Relaxed structures from a DFT study of interstitial C near the interface of SiO2 on the polar faces of 4H-SiC (model 3)

They can include metastable forms and reference structures, such as a clean host or a free molecule. Learned potentials proposed many of the starting structures, and made any amorphous part.

A periodic cell (C92H8O62Si119, charge -2), relaxed in r2SCAN:
281
Lattice="11.0972 0 0 -0.4268 11.089 0 -0.2774 0.1456 26.3739" pbc="T T T"
C 4.123 4.498 0.619
C 3.277 7.5 0.565
C 0.034 0.111 0.665
C 8.014 0.821 0.66
C 5.011 1.551 0.722
C 10.131 3.035 0.735
C 7.13 3.771 0.701
C 1.16 5.237 0.745
C 8.426 9.02 0.726
C 1.971 2.232 0.807
C 9.325 5.947 0.771
C 6.249 6.702 0.778
C 0.316 8.18 0.752
C 5.457 9.699 0.75
C 2.385 10.45 0.788
Si 8.021 7.246 1.079
Si 9.761 1.279 1.238
Si 2.87 5.756 1.247
Si 10.156 9.477 1.232
Si 6.731 2.036 1.304
Si 3.714 2.775 1.271
Si 8.848 4.257 1.33
Si 5.843 4.993 1.322
Si 5.002 7.961 1.313
Si 2.006 8.685 1.31
Si 7.175 10.202 1.348
Si 4.153 10.915 1.294
Si 0.722 3.524 1.352
Si -0.111 6.471 1.351
Si 1.593 0.559 1.577
C 9.717 1.288 3.186
C 6.714 2.026 3.205
C 3.714 2.774 3.194
C 0.733 3.518 3.245
C 8.843 4.241 3.225
C 5.845 4.977 3.213
C 2.876 5.743 3.173
C -0.109 6.471 3.24
C 7.996 7.192 3.19
C 4.991 7.952 3.21
C 2.026 8.683 3.222
C 10.136 9.434 3.184
C 7.153 10.172 3.232
C 4.14 10.907 3.212
C 1.59 0.551 3.384
Si 6.288 0.298 3.833
Si 8.428 2.514 3.824
Si 5.43 3.26 3.826
Si 2.446 4.017 3.825
Si 7.569 5.498 3.818
Si 4.576 6.224 3.823
Si 1.595 6.962 3.84
Si 9.679 7.703 3.809
Si 6.734 8.417 3.804
Si 3.724 9.18 3.844
Si 8.866 10.654 3.826
Si 3.316 1.055 3.877
Si 0.294 1.801 3.884
Si 10.548 4.754 3.851
Si 0.726 9.887 3.879
C 6.287 0.296 5.739
C 8.425 2.513 5.735
C 5.431 3.255 5.732
C 2.45 4.009 5.737
C 7.564 5.472 5.737
C 4.575 6.219 5.731
C 1.6 6.958 5.749
C 9.707 7.704 5.74
C 6.71 8.43 5.728
C 8.86 10.65 5.744
C 3.308 1.049 5.772
C 0.307 1.794 5.777
C 10.558 4.748 5.755
C 3.722 9.178 5.751
C 0.739 9.903 5.782
Si 6.714 2.022 6.342
Si 8.848 4.247 6.346
Si 5.858 4.986 6.342
Si 7.998 7.203 6.339
Si 7.147 10.147 6.346
Si 1.591 0.552 6.381
Si 9.701 1.283 6.365
Si 3.727 2.777 6.362
Si 0.743 3.52 6.372
Si 2.875 5.73 6.363
Si -0.112 6.478 6.363
Si 5.006 7.942 6.351
Si 2.022 8.677 6.384
Si 10.128 9.415 6.382
Si 4.157 10.897 6.369
C 6.711 2.018 8.235
C 8.862 4.248 8.24
C 5.852 4.986 8.239
C 8.005 7.204 8.244
C 1.591 0.552 8.29
C 9.706 1.28 8.255
C 3.721 2.773 8.253
C 0.75 3.515 8.273
C 2.87 5.728 8.265
C -0.102 6.479 8.272
C 5 7.935 8.255
C 2.021 8.678 8.289
C 10.134 9.42 8.292
C 7.148 10.141 8.251
C 4.151 10.893 8.262
Si 7.147 3.754 8.831
Si 10.977 0.055 8.919
Si 7.999 0.78 8.854
Si 4.993 1.537 8.865
Si 2.027 2.282 8.909
Si 10.135 3.003 8.868
Si 4.142 4.492 8.881
Si 1.168 5.242 8.904
Si 9.289 5.981 8.871
Si 6.3 6.714 8.858
Si 3.296 7.442 8.91
Si 0.317 8.198 8.934
Si 8.434 8.915 8.906
Si 5.436 9.658 8.873
Si 2.445 10.402 8.905
C 7.994 0.768 10.733
C 7.154 3.754 10.701
C 6.309 6.715 10.746
C 10.972 0.064 10.841
C 4.984 1.533 10.756
C 2.033 2.287 10.828
C 10.139 2.992 10.756
C 4.136 4.489 10.781
C 1.166 5.242 10.815
C 9.309 5.983 10.768
C 3.288 7.434 10.832
C 8.447 8.905 10.832
C 5.433 9.649 10.767
C 2.441 10.405 10.808
C 0.325 8.21 10.868
Si 6.713 2.02 11.28
Si 8.872 4.247 11.312
Si 5.866 4.985 11.303
Si 1.595 0.558 11.438
Si 9.657 1.292 11.424
Si 0.728 3.516 11.413
Si 8.015 7.159 11.432
Si 5.014 7.918 11.388
Si 7.146 10.137 11.382
Si 4.158 10.887 11.383
Si 3.75 2.779 11.462
Si 2.864 5.702 11.473
Si -0.096 6.479 11.466
Si 2.038 8.697 11.491
Si 10.138 9.438 11.516
C 6.708 1.996 13.093
C 8.902 4.257 13.14
C 5.852 4.985 13.121
C 1.597 0.59 13.327
C 0.7 3.522 13.3
C 5.021 7.88 13.268
C 7.131 10.111 13.26
C 4.175 10.879 13.268
C 9.605 1.303 13.355
C 3.784 2.782 13.447
C 2.862 5.676 13.441
C -0.068 6.49 13.396
C 8.021 7.113 13.366
C 2.072 8.722 13.435
C 10.144 9.467 13.495
Si 6.305 0.328 13.759
Si 0.231 1.797 13.847
Si 6.733 8.355 13.844
Si 3.353 1.026 13.916
Si 8.276 2.655 13.861
Si 5.641 3.299 13.889
Si 10.506 4.764 13.905
Si 7.529 5.266 13.884
Si 4.632 6.135 13.871
Si 2.382 3.914 14.045
Si 1.651 6.995 14.045
Si 9.707 7.687 14.024
Si 3.847 9.157 13.969
Si 8.761 10.671 14.009
Si 0.803 9.996 14.081
C 7.156 3.727 15.11
O 6.384 0.529 15.375
O 3.422 0.857 15.539
O 0.085 1.864 15.462
O 10.209 4.838 15.542
O 4.874 5.917 15.48
H 9.689 7.651 15.508
O 6.702 8.258 15.471
O 4.217 9.126 15.604
O 8.417 10.715 15.643
O 2.046 3.632 15.68
O 1.805 7.185 15.682
O 1.032 10.244 15.729
H 7.161 3.712 16.195
Si 1.01 2.643 16.53
Si 5.544 8.731 16.503
Si 7.052 11.121 16.453
Si 2.42 0.172 16.609
Si 10.53 4.89 17.132
Si 4.756 6.003 17.086
Si 1.912 6.739 17.239
O 1.706 1.445 17.345
O 6.278 9.947 17.285
O 7.762 1.261 17.431
O 0.002 3.423 17.524
O 3.216 5.834 17.494
O 0.638 5.852 17.503
O 5.236 7.503 17.507
O 5.575 4.817 17.798
O 2.782 10.567 17.818
O 9.371 5.506 18.081
O 1.892 7.852 18.406
Si 7.594 1.612 18.988
O 7.149 3.177 19.116
Si 5.822 4.11 19.247
O 10.597 7.643 19.432
Si 2.664 10.554 19.442
Si 9.687 6.285 19.511
O 6.448 0.718 19.715
O 9.01 1.245 19.664
O 4.548 3.209 19.685
Si 0.992 8.231 19.725
O 1.233 9.845 19.818
O 3.897 9.612 19.909
O 3.177 0.953 20.092
O 8.248 6.738 20.052
O 6.05 5.298 20.306
O 10.449 5.204 20.447
O 5.97 7.955 20.491
Si 3.91 2.217 20.82
Si 6.83 6.627 20.813
Si 4.852 8.981 21.06
O 1.46 7.637 21.159
Si 9.267 1.324 21.275
Si 6.341 0.666 21.358
O 10.059 2.716 21.411
O 2.886 3.064 21.74
O 5.105 1.642 21.759
Si 10.38 4.235 21.755
O 5.579 10.233 21.792
O 10.131 0.165 21.921
O 7.735 1.284 21.907
O 3.909 8.114 22.03
O 2.868 5.689 22.077
Si 2.561 7.269 22.295
O 7.089 6.427 22.391
O 0.685 4.31 22.549
Si 2.299 4.279 22.645
O 9.121 4.7 22.627
O 8.439 9.485 23.084
Si 8.254 5.835 23.348
Si 9.631 10.715 23.511
O 9.289 6.987 23.767
O 2.121 7.585 23.848
O 0.324 0.594 23.956
O 2.734 4.183 24.209
Si 8.98 8.515 24.264
O 10.341 9.416 24.43
O 9.009 0.511 24.478
O 7.582 5.15 24.635
O 7.393 2.495 24.66
O 5.271 3.96 24.657
O 4.11 9.05 24.66
O 5.905 11.156 24.706
O 4.145 6.344 24.756
Si 3.272 7.704 25.042
Si 3.953 4.768 25.125
O 6.599 8.599 25.082
Si 7.644 0.962 25.153
Si 6.789 3.873 25.226
Si 5.448 9.705 25.307
Si 0.837 0.577 25.455
C 7.893 8.424 25.743
O 1.747 10.684 25.728
O 1.422 2.12 25.76
H 4.726 1.675 25.998
H 9.895 3.218 26.011
H 0.824 5.362 26.02
H 0.097 8.316 26.03
H 9.141 6.021 26.059
H 5.913 6.823 26.06

A periodic cell (C92H8O62Si119, charge -1, net moment 1 μB), relaxed in r2SCAN:
281
Lattice="11.0972 0 0 -0.4268 11.089 0 -0.2774 0.1456 26.3739" pbc="T T T"
C 4.141 4.517 0.602
C 3.287 7.493 0.602
C 5.507 9.653 0.65
C 8.038 0.798 0.678
C 5.042 1.544 0.702
C 10.137 3.042 0.735
C 7.148 3.779 0.686
C 0.074 0.157 0.772
C 1.995 2.223 0.763
C 1.165 5.228 0.753
C 9.306 6.006 0.795
C 6.328 6.725 0.764
C 0.408 8.141 0.825
C 2.41 10.431 0.838
C 8.448 8.969 0.851
Si 3.736 2.777 1.238
Si 10.245 9.465 1.181
Si 9.78 1.292 1.281
Si 6.753 2.038 1.31
Si 0.74 3.511 1.341
Si 8.861 4.274 1.317
Si 5.864 5 1.3
Si 2.875 5.753 1.266
Si 5.023 7.955 1.29
Si 4.19 10.896 1.264
Si -0.087 6.466 1.386
Si 8.032 7.23 1.376
Si 2.055 8.672 1.398
Si 7.173 10.187 1.363
Si 1.643 0.583 1.625
C 9.731 1.294 3.206
C 6.732 2.036 3.205
C 3.734 2.777 3.171
C 0.753 3.511 3.237
C 8.861 4.252 3.219
C 5.867 4.994 3.197
C 2.892 5.741 3.182
C 5.017 7.954 3.197
C 10.185 9.439 3.209
C 7.157 10.178 3.245
C 4.175 10.901 3.193
C -0.091 6.465 3.266
C 8.017 7.216 3.256
C 2.056 8.682 3.278
C 1.626 0.562 3.417
Si 6.306 0.31 3.846
Si 8.445 2.521 3.835
Si 5.445 3.269 3.819
Si 2.465 4.012 3.827
Si 7.584 5.486 3.845
Si 4.592 6.229 3.827
Si 6.73 8.445 3.847
Si 8.896 10.649 3.835
Si 3.352 1.059 3.882
Si 0.315 1.802 3.902
Si 10.57 4.748 3.865
Si 1.617 6.958 3.869
Si 9.736 7.729 3.852
Si 3.753 9.184 3.861
Si 0.752 9.896 3.913
C 6.305 0.306 5.746
C 8.441 2.522 5.74
C 5.448 3.267 5.725
C 2.468 4.009 5.737
C 7.583 5.48 5.744
C 4.594 6.226 5.732
C 6.726 8.437 5.747
C 3.338 1.055 5.775
C 0.326 1.797 5.788
C 10.577 4.747 5.762
C 1.619 6.959 5.767
C 9.727 7.708 5.762
C 3.75 9.185 5.762
C 0.764 9.91 5.806
C 8.876 10.654 5.751
Si 6.729 2.031 6.349
Si 1.616 0.558 6.395
Si 9.718 1.288 6.375
Si 3.748 2.782 6.368
Si 0.762 3.521 6.384
Si 8.869 4.25 6.36
Si 5.872 4.993 6.35
Si 2.894 5.73 6.373
Si -0.092 6.477 6.381
Si 8.017 7.21 6.36
Si 5.021 7.946 6.37
Si 2.045 8.682 6.4
Si 10.149 9.425 6.4
Si 7.165 10.159 6.361
Si 4.179 10.904 6.384
C 6.726 2.025 8.238
C 8.877 4.253 8.246
C 5.867 4.991 8.242
C 1.611 0.559 8.298
C 9.721 1.284 8.259
C 3.739 2.778 8.256
C 0.767 3.518 8.278
C 2.888 5.73 8.27
C -0.085 6.482 8.28
C 8.02 7.209 8.253
C 5.016 7.939 8.264
C 2.04 8.682 8.298
C 10.151 9.426 8.301
C 7.163 10.147 8.258
C 4.168 10.898 8.27
Si 7.161 3.758 8.838
Si 10.994 0.062 8.928
Si 8.014 0.787 8.863
Si 5.009 1.542 8.875
Si 2.045 2.287 8.918
Si 10.151 3.007 8.875
Si 4.157 4.495 8.889
Si 1.184 5.245 8.911
Si 9.305 5.985 8.88
Si 6.314 6.718 8.868
Si 3.311 7.445 8.92
Si 0.334 8.202 8.942
Si 8.449 8.922 8.917
Si 5.451 9.664 8.883
Si 2.462 10.407 8.917
C 8.006 0.773 10.74
C 7.164 3.757 10.705
C 6.321 6.718 10.75
C -0.11 0.069 10.845
C 4.997 1.538 10.763
C 2.048 2.292 10.832
C 10.151 2.995 10.759
C 4.148 4.493 10.786
C 1.176 5.245 10.815
C 9.321 5.986 10.77
C 3.301 7.438 10.834
C 8.459 8.909 10.836
C 5.447 9.655 10.772
C 2.458 10.41 10.816
C 0.339 8.213 10.87
Si 6.725 2.024 11.29
Si 8.883 4.25 11.312
Si 5.878 4.989 11.309
Si 1.609 0.563 11.443
Si 9.67 1.295 11.43
Si 0.742 3.519 11.415
Si 8.027 7.163 11.436
Si 5.026 7.925 11.389
Si 7.158 10.141 11.39
Si 4.174 10.894 11.396
Si 3.763 2.783 11.471
Si 2.871 5.706 11.473
Si -0.084 6.482 11.466
Si 2.052 8.701 11.495
Si 10.152 9.441 11.517
C 6.718 2.001 13.103
C 8.907 4.259 13.136
C 5.859 4.992 13.127
C 1.61 0.594 13.33
C 0.711 3.523 13.298
C 5.031 7.89 13.262
C 7.143 10.114 13.267
C 4.192 10.886 13.284
C 9.616 1.304 13.36
C 2.862 5.683 13.433
C -0.062 6.492 13.39
C 8.031 7.115 13.365
C 2.083 8.727 13.437
C 3.794 2.787 13.458
C 10.158 9.465 13.484
Si 6.325 0.335 13.779
Si 0.242 1.799 13.848
Si 4.629 6.149 13.848
Si 6.743 8.355 13.845
Si 3.364 1.028 13.927
Si 8.286 2.659 13.866
Si 5.65 3.307 13.898
Si 10.513 4.763 13.891
Si 7.539 5.272 13.885
Si 2.39 3.921 14.047
Si 1.651 7.001 14.041
Si 9.717 7.688 14.021
Si 3.858 9.162 13.973
Si 8.78 10.664 14.004
Si 0.809 9.998 14.075
C 7.168 3.736 15.114
O 6.441 0.542 15.398
O 0.097 1.867 15.462
O 10.204 4.822 15.522
O 4.825 5.964 15.457
H 9.701 7.655 15.504
O 6.709 8.242 15.471
O 3.426 0.841 15.552
O 4.23 9.126 15.61
O 8.456 10.67 15.639
O 2.051 3.644 15.684
O 1.77 7.2 15.681
O 1.012 10.248 15.723
H 7.175 3.728 16.199
Si 1.017 2.65 16.53
Si 5.555 8.719 16.503
Si 7.105 11.088 16.46
Si 2.401 0.167 16.606
Si 10.502 4.876 17.109
Si 4.698 6.021 17.053
Si 1.853 6.756 17.237
O 1.711 1.451 17.347
O 6.301 9.929 17.287
O 7.905 1.189 17.463
O 0 3.425 17.52
O 0.579 5.868 17.498
O 3.169 5.875 17.499
O 5.235 7.492 17.512
O 5.47 4.761 17.678
O 2.719 10.519 17.82
O 9.308 5.482 18.023
O 1.808 7.843 18.43
Si 7.6 1.654 18.961
O 7.025 3.166 18.989
Si 5.679 4.052 19.116
O 10.485 7.632 19.433
Si 2.579 10.5 19.437
Si 9.608 6.247 19.455
O 4.438 3.111 19.552
O 6.522 0.669 19.679
Si 0.888 8.202 19.733
O 8.995 1.595 19.773
O 1.147 9.812 19.84
O 3.833 9.577 19.913
O 8.148 6.633 20.015
O 3.057 0.903 20.08
O 5.859 5.246 20.175
O 10.429 5.151 20.338
O 5.885 7.853 20.583
Si 3.838 2.166 20.74
Si 6.719 6.478 20.754
Si 4.768 8.926 21.069
O 1.336 7.61 21.181
Si 6.277 0.608 21.298
Si 9.065 1.661 21.388
O 5.03 1.565 21.655
O 2.932 3.069 21.716
O 5.558 10.174 21.75
O 9.436 3.164 21.806
Si 10.372 4.469 21.809
O 10.126 0.633 21.99
O 7.596 1.251 21.968
O 2.801 5.708 22.084
O 3.78 8.152 22.073
O 7.012 6.07 22.288
Si 2.447 7.275 22.319
O 0.714 4.139 22.437
Si 2.316 4.258 22.618
O 9.64 5.531 22.75
O 8.647 9.694 23.118
Si 8.209 5.908 23.357
Si 9.515 11.037 23.46
O 1.982 7.578 23.875
O 0.353 0.146 24.042
O 8.491 7.309 24.031
O 2.752 4.192 24.19
Si 7.861 8.762 24.213
O 6.241 8.643 24.27
O 9.013 0.837 24.443
O 7.839 4.877 24.522
O 5.322 4.194 24.609
O 7.124 2.416 24.687
O 3.846 9.174 24.719
O 5.891 11.145 24.658
O 4.065 6.44 24.757
Si 3.942 4.852 25.107
Si 3.135 7.751 25.069
Si 5.32 9.698 25.142
Si 7.585 0.962 25.193
Si 6.786 3.875 25.21
Si 0.817 0.472 25.55
O 9.711 9.573 25.581
O 1.419 2.029 25.714
C 8.416 9.318 25.789
O 1.71 10.581 25.797
H 4.774 1.68 25.977
H 9.895 3.205 26.01
H 0.824 5.37 26.029
H 6.091 6.881 26.042
H 9.05 6.191 26.077
H 0.198 8.219 26.108

A periodic cell (C92H8O62Si119, charge -1, net moment 1 μB), relaxed in r2SCAN:
281
Lattice="11.0972 0 0 -0.4268 11.089 0 -0.2774 0.1456 26.3739" pbc="T T T"
C 3.279 7.479 0.532
C 8.014 0.795 0.641
C 4.106 4.488 0.601
C 8.47 8.89 0.551
C 5.017 1.535 0.714
C 1.995 2.204 0.722
C 10.117 2.982 0.741
C 7.119 3.759 0.679
C 1.144 5.209 0.723
C 5.481 9.663 0.663
C 2.449 10.455 0.686
C 9.287 5.936 0.806
C 6.285 6.69 0.758
C 0.312 8.142 0.767
C 10.553 11.079 0.953
Si 2.856 5.741 1.233
Si 2.017 8.683 1.241
Si 9.687 1.268 1.348
Si 6.727 2.018 1.291
Si 3.721 2.757 1.274
Si 0.723 3.483 1.304
Si 8.836 4.222 1.322
Si 5.832 4.972 1.3
Si 8.006 7.195 1.29
Si 5.003 7.946 1.268
Si 7.2 10.137 1.25
Si 4.189 10.894 1.285
Si -0.115 6.434 1.358
Si 10.109 9.338 1.365
Si 1.587 0.511 1.482
C 9.702 1.277 3.244
C 6.725 2.015 3.193
C 3.728 2.764 3.184
C 0.745 3.487 3.206
C 8.846 4.223 3.219
C 5.847 4.97 3.193
C 2.875 5.732 3.154
C -0.105 6.445 3.243
C 8.002 7.199 3.201
C 4.997 7.938 3.174
C 2.034 8.686 3.171
C 7.172 10.142 3.17
C 4.169 10.889 3.192
C 1.62 0.542 3.319
C 10.124 9.376 3.257
Si 6.309 0.283 3.81
Si 5.437 3.246 3.819
Si 2.452 4.001 3.81
Si 10.562 4.721 3.844
Si 7.566 5.468 3.818
Si 4.575 6.214 3.809
Si 1.604 6.957 3.822
Si 6.719 8.424 3.81
Si 3.73 9.17 3.821
Si 3.331 1.04 3.857
Si 0.315 1.777 3.87
Si 8.425 2.506 3.852
Si 9.703 7.668 3.869
Si 0.744 9.884 3.861
Si 8.861 10.629 3.851
C 6.304 0.284 5.719
C 8.428 2.51 5.746
C 5.441 3.248 5.72
C 2.456 4 5.72
C 10.569 4.729 5.744
C 7.571 5.47 5.724
C 4.581 6.212 5.714
C 1.607 6.955 5.731
C 6.716 8.423 5.72
C 3.729 9.167 5.729
C 3.321 1.038 5.752
C 0.322 1.777 5.762
C 9.71 7.678 5.763
C 0.749 9.896 5.764
C 8.86 10.635 5.751
Si 6.719 2.012 6.344
Si 8.858 4.24 6.35
Si 5.861 4.979 6.338
Si 5.007 7.933 6.348
Si 1.606 0.541 6.377
Si 9.711 1.275 6.364
Si 3.735 2.767 6.352
Si 0.755 3.504 6.368
Si 2.881 5.722 6.353
Si -0.098 6.457 6.369
Si 7.998 7.194 6.355
Si 2.031 8.67 6.377
Si 10.138 9.405 6.385
Si 7.152 10.139 6.355
Si 4.168 10.887 6.356
C 9.715 1.274 8.248
C 6.717 2.012 8.23
C 3.729 2.767 8.241
C 8.868 4.246 8.236
C 5.859 4.982 8.23
C 8.008 7.199 8.246
C 5.006 7.931 8.247
C 7.154 10.135 8.25
C 4.161 10.886 8.249
C 1.602 0.545 8.281
C 0.758 3.507 8.264
C 2.878 5.722 8.253
C -0.091 6.47 8.269
C 2.03 8.673 8.279
C 10.144 9.414 8.287
Si 7.152 3.749 8.83
Si 10.987 0.051 8.917
Si 8.006 0.776 8.854
Si 5 1.531 8.862
Si 2.037 2.276 8.905
Si 10.144 2.998 8.866
Si 4.148 4.486 8.877
Si 1.178 5.234 8.903
Si 9.297 5.977 8.874
Si 6.303 6.71 8.861
Si 3.302 7.437 8.907
Si 0.327 8.192 8.932
Si 8.441 8.912 8.91
Si 5.442 9.653 8.875
Si 2.456 10.397 8.902
C 8 0.767 10.731
C 7.159 3.754 10.697
C 6.314 6.714 10.745
C 10.981 0.062 10.834
C 4.991 1.533 10.75
C 2.041 2.286 10.819
C 10.145 2.991 10.75
C 4.143 4.488 10.776
C 1.175 5.241 10.81
C 9.316 5.983 10.765
C 3.296 7.432 10.826
C 8.452 8.905 10.832
C 5.441 9.647 10.767
C 2.454 10.404 10.803
C 0.334 8.209 10.861
Si 6.719 2.02 11.28
Si 8.878 4.246 11.31
Si 5.871 4.985 11.307
Si 1.604 0.557 11.432
Si 9.665 1.291 11.422
Si 0.737 3.515 11.409
Si 8.021 7.159 11.436
Si 5.02 7.917 11.393
Si 7.152 10.139 11.39
Si 4.17 10.89 11.388
Si 3.757 2.778 11.46
Si 2.872 5.702 11.475
Si -0.087 6.478 11.463
Si 2.048 8.696 11.488
Si 10.146 9.438 11.514
C 6.716 2.003 13.092
C 8.906 4.26 13.135
C 5.856 4.991 13.126
C 1.605 0.592 13.317
C 9.612 1.305 13.35
C 0.708 3.523 13.292
C 5.028 7.884 13.273
C 7.138 10.118 13.271
C 4.192 10.89 13.275
C 3.79 2.786 13.444
C 2.87 5.681 13.445
C -0.061 6.492 13.388
C 8.026 7.116 13.368
C 2.081 8.726 13.427
C 10.151 9.468 13.485
Si 6.324 0.344 13.786
Si 0.239 1.799 13.84
Si 3.359 1.03 13.913
Si 8.283 2.659 13.86
Si 5.647 3.304 13.89
Si 10.513 4.765 13.896
Si 7.536 5.27 13.886
Si 4.639 6.14 13.886
Si 6.739 8.36 13.853
Si 2.388 3.917 14.044
Si 1.655 7.001 14.043
Si 9.715 7.689 14.021
Si 3.855 9.169 13.964
Si 8.774 10.674 14.013
Si 0.806 9.998 14.067
C 7.163 3.732 15.113
O 6.452 0.589 15.401
O 3.421 0.855 15.536
O 0.089 1.867 15.453
O 10.21 4.834 15.529
O 4.887 5.928 15.499
H 9.701 7.655 15.504
O 6.703 8.269 15.48
O 4.226 9.164 15.596
O 8.45 10.718 15.65
O 2.047 3.635 15.677
O 1.788 7.199 15.68
O 1.018 10.247 15.712
H 7.169 3.722 16.198
Si 1.01 2.645 16.524
Si 5.546 8.77 16.501
Si 7.106 11.145 16.488
Si 2.406 0.17 16.593
Si 10.519 4.882 17.12
Si 4.741 6.053 17.105
Si 1.887 6.746 17.235
O 1.703 1.443 17.335
O 6.29 9.976 17.286
O 7.897 1.217 17.531
O -0.003 3.42 17.517
O 0.619 5.85 17.499
O 3.199 5.855 17.488
O 5.198 7.56 17.511
O 2.744 10.535 17.799
O 5.565 4.923 17.892
O 9.345 5.489 18.054
O 1.857 7.846 18.416
Si 7.622 1.674 19.05
O 7.096 3.209 19.08
Si 5.797 4.15 19.302
O 10.55 7.614 19.427
Si 2.6 10.557 19.417
Si 9.619 6.268 19.485
O 6.493 0.726 19.744
O 4.525 3.226 19.701
Si 0.935 8.225 19.715
O 1.177 9.84 19.808
O 8.996 1.538 19.883
O 3.852 9.651 19.913
O 3.086 0.979 20.015
O 8.175 6.761 19.979
O 10.292 5.155 20.456
O 6.073 5.252 20.458
O 5.89 7.915 20.477
Si 3.843 2.204 20.777
Si 6.821 6.646 20.842
Si 4.797 8.969 21.037
O 1.377 7.647 21.169
Si 6.257 0.633 21.366
Si 9.079 1.543 21.515
O 4.97 1.541 21.732
O 2.865 3.06 21.73
O 5.569 10.181 21.787
O 9.54 3.036 21.936
Si 10.291 4.453 21.922
O 2.837 5.707 22.01
O 3.838 8.134 22.017
O 9.99 0.358 22.057
O 7.551 1.296 22.051
Si 2.506 7.273 22.269
O 7.204 6.631 22.415
O 0.687 4.256 22.472
Si 2.286 4.297 22.59
O 9.546 5.473 22.915
O 0.74 0.543 23.596
Si 8.252 6.168 23.558
O 8.62 9.702 23.594
Si 9.729 10.99 23.662
O 2.084 7.563 23.84
O 2.699 4.263 24.161
O 9.16 0.98 24.462
O 8.804 7.348 24.514
O 7.257 2.519 24.64
O 5.22 3.983 24.635
O 7.551 5.126 24.558
O 4.079 9.053 24.609
O 4.163 6.364 24.744
O 6.036 11.138 24.662
O 6.58 8.63 24.766
Si 8.209 8.818 24.914
Si 3.261 7.702 25.005
Si 1.396 0.739 25.058
Si 7.693 1.055 25.126
Si 3.914 4.79 25.1
O 10.224 10.135 25.148
Si 6.732 3.908 25.199
Si 5.443 9.702 25.191
O 1.714 2.264 25.609
O 2.215 10.828 25.576
H 4.735 1.665 25.99
H 9.844 3.101 26.015
H 0.805 5.361 25.998
H 6.032 6.834 26.038
H -0.021 8.268 26.046
C -0.417 11.151 25.95
H 9.062 6.085 26.094
